formula & space group & system & functional & remark & result \\
\hline
WMoS2Te2 & P3m1 & - & rev-vdW-DF2 & - & calculated gap between filled and empty levels 0.188 eV \\
CoRh2O4 & I41/amd & Sb substituting for Co, 1 in 4 & PBEsol & doubtful: the moment doesn't fit the electron count, so bands are partly filled on this k-mesh & calculated gap between filled and empty levels 0.000 eV \\
InAlAsSb & P3m1 & neutral In vacancy (next to 4 As), 36-atom cell & HSEsol & - & calculated gap between filled and empty levels 0.000 eV; largest spin moment on one atom 0.339 μB \\
orthorhombic K$_{4}$Ta$_{2}$Sb$_{2}$O$_{11}$N & Amm2, #38 & pair in the close arrangement & B3LYP & - & calculated gap between filled and empty levels 1.649 eV; net spin moment of the cell 2 μB; largest spin moment on one atom 0.799 μB \\